First-principles data

HSE06 gives fluorine in an interstitial position (F_i) in ordered AlSb0.75As0.25 in P-43m (alloy with an ordered atomic arrangement) a distance from the F atom to its nearest neighbour, Al (charge +1) of 1.74 Å and a distance from the F atom to its nearest neighbour, Al (charge -1) of 1.94 Å.